First-principles data

NiCuIn₄ in I4/mcm, #140
functional: r²SCAN
density of states at the Fermi energy: 0.36 per eV per atom

LaAl₁₂ in I4/mmm, #139
functional: r²SCAN
density of states at the Fermi energy: 0.41 per eV per atom

Zr6C2O3N in C2/m
functional: r²SCAN
density of states at the Fermi energy: 0.31 per eV per atom

MnCr₂MoO₈ in Cmmm, #65
functional: r2SCAN+U
density of states at the Fermi energy: 0.27 per eV per atom

Ni₂ZnGa in P4/mmm, #123
functional: r²SCAN
density of states at the Fermi energy: 0.51 per eV per atom

PrSiAs₃ in Pna2₁, #33
functional: r²SCAN
density of states at the Fermi energy: 0.073 per eV per atom

HfCoIn₅ in P4/mmm, #123
functional: r²SCAN
density of states at the Fermi energy: 0.40 per eV per atom

Y7AuS5 in Cmcm
functional: r²SCAN
density of states at the Fermi energy: 0.50 per eV per atom

Zr₅Pd in Cmmm, #65
functional: r²SCAN
density of states at the Fermi energy: 1.09 per eV per atom

Sr₃Cu₄ in Cmcm, #63
functional: r²SCAN
density of states at the Fermi energy: 0.54 per eV per atom

IrGaAl in Pnma
functional: r²SCAN
density of states at the Fermi energy: 0.16 per eV per atom

Ba3RhSn3 in C2/m
functional: r²SCAN
density of states at the Fermi energy: 0.42 per eV per atom

SrRhCuGe₂ in I4̄m2, #119
functional: r²SCAN
density of states at the Fermi energy: 0.58 per eV per atom

CuZnGa₃ in C2/m, #12
functional: r²SCAN
density of states at the Fermi energy: 0.32 per eV per atom

Pd2ZrSi in Cmcm
functional: r²SCAN
density of states at the Fermi energy: 0.57 per eV per atom

Sc₂IrSn in P4/mmm, #123
functional: r²SCAN
density of states at the Fermi energy: 0.55 per eV per atom